Calculated properties

* In-site W near the a-HfO₂/a-In₃GaZn₂O₈ interface, 0.7 Å deep in the a-In₃GaZn₂O₈ layer measured from interface 2, bonded to 6 O: TASK (remark: one site in one model; a metastable level in HSE06; the glass itself may hold the carrier; not converged with the cell's size) +2/+1 CTL referenced to the VBM of amorphous In₃GaZn₂O₈ 1.75 eV